r2SCAN+rVV10 predicts that CsNa2CuCl4 (Cmcm, orthorhombic) has an electron density-of-states effective mass of 0.41 m0, an effective conduction band density of states (300 K) of 6.7e+18 cm^-3, an energy of the next conduction band above the lowest one of 0.63 eV, a hole effective mass of 6.7 m0, a valence band DOS mass of 14 m0 and an effective density of states in the valence band at 300 K of 1.3e+21 cm^-3.
r2SCAN predicts that Li5PS4F2 (Amm2, orthorhombic) has an electron density-of-states effective mass of 1.1 m0, an effective conduction band density of states (300 K) of 2.8e+19 cm^-3, an energy of the next conduction band above the lowest one of 1.05 eV, a hole effective mass of 1.4 m0, a valence band DOS mass of 2.5 m0 and an effective density of states in the valence band at 300 K of 1e+20 cm^-3.
r2SCAN gives CsTl2AsO4 (Imm2, orthorhombic) an electron density-of-states effective mass of 0.49 m0, an effective conduction band density of states (300 K) of 8.7e+18 cm^-3, an energy of the next conduction band above the lowest one of 1.54 eV, a hole effective mass of 1.3 m0, a valence band DOS mass of 2.5 m0 and an effective density of states in the valence band at 300 K of 1e+20 cm^-3.
r2SCAN+rVV10 predicts that Rb2BaPaS4 (P2/m) has an electron density-of-states effective mass of 1.8 m0, an effective conduction band density of states (300 K) of 6.3e+19 cm^-3, an energy difference from the first conduction band to the next with the same spin of 0.02 eV, an energy separation to the opposite-spin conduction band minimum of 0.19 eV, a hole effective mass of 24 m0 and a valence band DOS mass of 7.9 m0.
r2SCAN predicts that SrSO4 (P21/c) has an electron density-of-states effective mass of 0.49 m0, an effective conduction band density of states (300 K) of 8.6e+18 cm^-3, an energy of the next conduction band above the lowest one of 1.12 eV, a hole effective mass of 8.2 m0, a valence band DOS mass of 13 m0 and an effective density of states in the valence band at 300 K of 1.2e+21 cm^-3.
r2SCAN+rVV10 gives C7H13N3O5 (P21, monoclinic) an electron density-of-states effective mass of 13 m0, an effective conduction band density of states (300 K) of 1.2e+21 cm^-3, an energy of the next conduction band above the lowest one of 0.00 eV, a hole effective mass of 14 m0, a valence band DOS mass of 9.7 m0 and an effective density of states in the valence band at 300 K of 7.5e+20 cm^-3.
r2SCAN+rVV10 gives (H3O)TcO4 (P1, triclinic) an electron density-of-states effective mass of 4.7 m0, an effective conduction band density of states (300 K) of 2.5e+20 cm^-3, an energy of the next conduction band above the lowest one of 0.02 eV, a hole effective mass of 6.0 m0, a valence band DOS mass of 6.2 m0 and an effective density of states in the valence band at 300 K of 3.8e+20 cm^-3.
r2SCAN+U+rVV10 predicts that NaHgCrCl6 (P-31c) has an electron density-of-states effective mass of 11 m0, an effective conduction band density of states (300 K) of 8.9e+20 cm^-3, an energy difference from the first conduction band to the next with the same spin of 0.00 eV, a hole effective mass of 16 m0, a valence band DOS mass of 16 m0 and an effective density of states in the valence band at 300 K of 1.5e+21 cm^-3.